Computed values

| Formula | Case | Method | Remark | Total energy relative to the wurtzite-structure film [meV per formula unit] |
|---|---|---|---|---|
| Si-doped layered hexagonal AlN with charge-compensating cation vacancies (Si on 6.25%, vacancies on 2.08% of cation sites), layers held flat | clamped to the wurtzite phase's (0001) plane at +3% biaxial strain, one quasi-random Al44Si3N48 cell | r2SCAN | not checked against measurements | 215.2 |
| AlN with dual cation substitution by Mg (16.7%) and Ti (16.7%) in the layered-hexagonal (h-BN-type) phase, layers held planar | clamped to the wurtzite phase's (0001) plane at -2% biaxial strain, one quasi-random Al32Mg8Ti8N48 cell | HSE06 on r²SCAN+rVV10 geometries | not checked against measurements | 406.7 |
| AlN with dual cation substitution by Ca (16.7%) and Ti (16.7%) in the layered-hexagonal (h-BN-type) phase, layers held planar | clamped to the wurtzite phase's (0001) plane at +1% biaxial strain, one quasi-random Al32Ca8Ti8N48 cell | PBEsol | not checked against measurements | 228.1 |